Computed values

monoclinic ZrO<sub>2</sub>, Ca-Ti pair (Ca<sub>Zr</sub>–Ti<sub>Zr</sub>), lowest-energy configuration for each charge state
functional: DD-r2SCAN
remark: the pair may not be bound; not checked against measurements
(3-/2-) level relative to the valence band maximum: 4.68 eV
pressure coefficient of ε(-2/-3) − E<sub>V</sub>: 21 meV/GPa
∂(E<sub>CBM</sub> − ε(-2/-3))/∂P: -19 meV/GPa

α-cristobalite SiO2(101) with 4.9 single silanols per nm², band of the bend of OH bonded to Si (mixed with the Si-O stretch of OH bonded to Si; motion of the slab's own bonds; one mode per cell) at the reacting site before the step O-H* + Si(nPr)Cl3 → O-Si(nPr)Cl2* + HCl, 1.6 nm² cell
functional: DFT (PBEsol)
remark: not checked against measurements; rough, from few k-points
per-cell infrared absorption intensity summed over x and y in the surface plane: 110 km/mol

ZnInGaO<sub>4</sub> (R3m, No. 160), Re substituting for Zn (Re<sub>Zn</sub>)
functional: hybrid DFT (HSE06)
remark: spin-orbit coupling matters here, and is left out; less sure for a partly filled d or f shell; a charge may not be stable; an unsure finite-size correction; the carriers may be the host's own; the host's gap may be too narrow
(4+/5+) level relative to the valence band maximum: 0.14 eV

gaseous RhF2, name: rhodium difluoride
functional: binary-encounter-Bethe (BEB) theory on G0W0 levels//ωB97X-D3(BJ)
remark: not checked against measurements
total electron impact ionisation cross-section at 12 eV: 0.0923 Å²
total electron impact ionisation cross-section at 15 eV: 0.640 Å²
total electron impact ionisation cross-section at 20 eV: 2.17 Å²
total electron impact ionisation cross-section at 30 eV: 4.49 Å²
total electron impact ionisation cross-section at 50 eV: 6.68 Å²
total electron impact ionisation cross-section at 70 eV: 7.51 Å²

the second transition state in the aqueous cleavage of the Si-O bond of Si(CH=CH2)(CH3)2-OSiH3 (a cluster model of a silylated oxide or low-k film) by HF2⁻, 3 further explicit waters, etchant at 1 mol/L, associative path; at this point: Si-O breaks and H transfer
functional: B3LYP-D4/C-PCM
internuclear distance of the scissile Si–O bond to the leaving group: 2.084 Å
magnitude of the unstable-mode frequency: 116 cm^-1

a bilayer of WSSe (Se-W-S from the bottom) on WSSe (S-W-Se from the bottom) in AbA BcB stacking, at +2% biaxial strain, sites lettered from the bottom, anions in capitals
functional: rev-vdW-DF2
remark: not checked against measurements; sensitive to the choice of valence shells
vertical distance between the nearest atomic planes of adjacent layers: 3.205 Å

polar orthorhombic (Pca21) Hf0.25Zr0.75O2 with Sc on 12.5% of the cation sites and compensating vacancies on 3.12% of the O sites, stress-free, one quasi-random Zr21Hf7Sc4O62 cell, single domain, axis 1 the long one and 3 along the polarization as counted from fluorite
functional: DFT (LDA)
remark: not checked against measurements; the polar phase is strongly distorted
elastic modulus C11: 344 GPa
elastic modulus C22: 417 GPa
elastic modulus C33: 423 GPa
elastic modulus C23: 144 GPa
elastic modulus C13: 116 GPa
elastic modulus C12: 147 GPa

HfO2 (Pca21), N on O's site, on the O site with 4 Hf neighbours at a mean 2.18 Å, net spin 0 μB at charge +5 and 1 μB at charge +4, in a metastable form at charge +4
functional: hybrid DFT (HSE06)
remark: it has rearranged away from the named sites; one charge is never the lowest (negative U); an unsure charge correction; a lower structure may be missing
(4+/5+) level relative to the valence band maximum: 3.84 eV
(4+/5+) level's depth below the conduction band minimum: 2.25 eV

clean rhodium (111) surface, ordered monolayer of the phosphonic acid C10H6F17O3P (R-PO(OH)2 → RPO3H* + ½ H2, R = 1H,1H,2H,2H-perfluorodecyl), coverage 3.22 molecules nm⁻², 2 per surface cell
functional: rev-vdW-DF2
number of gauche defects in the chains: 0 per cell
average number of molecule–surface bonds: 2.5 per molecule
mean d(O_mol–Rh_surf): 2.20 Å

the third intermediate in the aqueous oxidation of the Ge-Si bond of Ge(SiH3)F2-SiH3 (a cluster model of SiGe) by HO2⁻, 3 further explicit waters, etchant at 1 mol/L, multistep oxidation; at this point: with the bond broken and nothing in its place
functional: ωB97M-V/SMD//B3LYP-D4
partial charge on the central Ge from IAO population analysis: 0.52 e
IAO-derived partial atomic charge on the Si being displaced: 1.02 e

Mn-doped Σ13 (510)[001] symmetric tilt grain boundary in bcc Mo, solute swapped for a Mo atom 1.3 Å from the plane of the boundary, one per 0.76 nm² of boundary area
functional: DFT (r2SCAN)
remark: this method missed its lab check
solute binding energy relative to a substitutional site in bulk Mo, negative if bound: -0.41 eV

near-interface trivalent silicon (two Si back bonds, one O back bond), HfSiO<sub>4</sub> on Si(001), 0.6 Å into the Si from interface 2, the lower (001) face of Si against HfSiO4, total charge -1, reaction: Si-H + H in a bond of the channel → bare Si + H2
functional: hybrid DFT (HSE06)
remark: one path at one site in one model; the bonds that change differ from those named; this method missed its lab check
energy of the initial state relative to the neutral dangling bond alone, H2 in the gas and an electron at the conduction edge of Si: -0.63 eV
energy of the transition state relative to the neutral dangling bond alone, H2 in the gas and an electron at the conduction edge of Si: 0.67 eV
energy of the final state relative to the neutral dangling bond alone, H2 in the gas and an electron at the conduction edge of Si: 0.20 eV